First-principles data

TaN [Fm-3m], randomly placed Ta vacancies, 5.8 per 100 lattice sites, or 12% of the Ta sites | PBEsol (remark: the perfect host distorts too) | volumetric mass density: 14.1 g cm⁻³ | relative volume difference from the pristine crystal with the same number of sites (uncertain by 0.5 percentage points or more): -2.3 %
a-Ir₆₅O₃₅, melted and then quenched | PBEsol (remark: its elements have begun to separate, so it may depend on the cell's size; a learned potential made the glass) | mass-to-volume ratio m/V: 15.5 g cm⁻³
ditantalum nitride (Ta₂N) [P3̄m1], random vacancies on the N sublattice, concentration 36% on the nitrogen sublattice, 12.1 per 100 sites overall | PBEsol (remark: a cell changed shape, which a film might not allow) | volumetric mass density: 16.1 g cm⁻³ | relative volume difference from the pristine crystal with the same number of sites (uncertain by 0.5 percentage points or more): -3.2 %
monoclinic (P21/c) HfO2 with Ca on 6.25% of the cation sites and Mo on 6.25% of the cation sites, stress-free, one quasi-random Hf28Ca2Mo2O64 cell | r2SCAN+rVV10 | crystallographic density: 9.518 g cm⁻³ | effective polar-mode frequency: 332 cm-1
solid Co(C13H14) (C13H14 has SMILES c1c[cH-]c(CCCc2ccc[cH-]2)c1), molecular crystal, space group Pc, 2 formula units per primitive cell | rev-vdW-DF2 | dens.: 1.629 g cm⁻³ | unique-axis cell parameter: 7.162 angstrom
solid Co(C5Me5)2, molecular crystal, space group Cmce, 2 formula units per primitive cell | rev-vdW-DF2 (remark: the crystal has an imaginary mode) | dens.: 1.282 g cm⁻³ | smallest lattice constant: 9.950 angstrom | second-shortest cell length: 11.382 angstrom | length of the longest crystallographic axis: 15.068 angstrom
polar orthorhombic (Pca21) Hf0.5Zr0.5O2 with Gd on 12.5% of the cation sites and compensating vacancies on 3.12% of the O sites, (001) film at 0% biaxial strain, one quasi-random Hf14Zr14Gd4O62 cell | r2SCAN+rVV10 | crystallographic density: 8.137 g cm⁻³ | effective polar-mode frequency: 287 cm-1
wurtzite GaN containing 8.33 at.% gadolinium relative to total cations, (0001) film, +3% biaxial strain, one Ga₄₄Gd₄N₄₈ SQS | r2SCAN+rVV10 | crystallographic density: 6.138 g cm⁻³ | effective polar optical phonon frequency in the plane normal to c: 488 cm-1 | effective polar phonon frequency along c: 467 cm-1
Al3Sc [Pm-3m], randomly placed interstitial C atoms, 12.0 per 100 lattice sites | PBEsol | volumetric mass density: 3.07 g cm⁻³ | relative volume difference from the pristine crystal with the same number of sites (uncertain by 0.5 percentage points or more): 5.0 %
tetragonal P42/nmc HfO₂ with Sc substituting 6.25% of the cation sites and charge-compensating vacancies on 1.56% of the O sites, Hf₃₀Sc₂O₆₃ SQS supercell, one configuration, matched to the polar phase's (111) plane at -3% biaxial strain, own lowest-energy orientation | r2SCAN+rVV10 (remark: the tetragonal cell is distorted, and is tetragonal only on average) | crystallographic density: 9.912 g cm⁻³ | effective polar-mode frequency: 302 cm-1
ruthenium aluminide (RuAl) [Pm3̄m], Al randomly substituted for Ru, concentration 6% on the ruthenium sublattice, 2.8 per 100 sites overall | PBEsol | volumetric mass density: 7.73 g cm⁻³ | relative volume difference from the pristine crystal with the same number of sites (uncertain by 0.5 percentage points or more): 0.9 %
Pca2₁ ZrO₂ with Sc on 12.5% and Nb on 12.5% of the cation sites, zero external stress, random alloy modelled by one Zr₂₄Sc₄Nb₄O₆₄ SQS | r2SCAN+rVV10 | crystallographic density: 5.855 g cm⁻³ | effective polar-mode frequency: 303 cm-1
polar orthorhombic (Pca21) Hf₀.₅Zr₀.₅O₂ with Y on 6.25% of the cation sites and compensating vacancies on 1.56% of the O sites, (001) film, -2% biaxial strain, one Hf₁₅Zr₁₅Y₂O₆₃ SQS | r2SCAN+rVV10 | crystallographic density: 8.236 g cm⁻³ | effective polar-mode frequency: 320 cm-1
polar orthorhombic (Pca21) ZrO2 with La on 6.25% of the cation sites and compensating vacancies on 1.56% of the O sites, with the dopants filling adjacent cation planes in turn, normal to the polar phase's b axis, stress-free, Zr30La2O63 cell | r2SCAN+rVV10 | crystallographic density: 6.041 g cm⁻³ | effective polar-mode frequency: 286 cm-1
amorphous WN, spin-restricted | r2SCAN (remark: not checked against measurements; a learned potential made the glass) | mass-to-volume ratio: 14.01 g cm⁻³ | density of states at the Fermi level: 0.30 states/(eV atom)
tetragonal P42/nmc HfO₂ with Al substituting 6.25% of the cation sites and charge-compensating vacancies on 1.56% of the O sites, Hf₃₀Al₂O₆₃ SQS supercell, one configuration, matched to the polar phase's (001) plane at -1% biaxial strain, own lowest-energy orientation | r2SCAN+rVV10 (remark: the tetragonal cell is distorted, and is tetragonal only on average) | crystallographic density: 10.243 g cm⁻³ | effective polar-mode frequency: 264 cm-1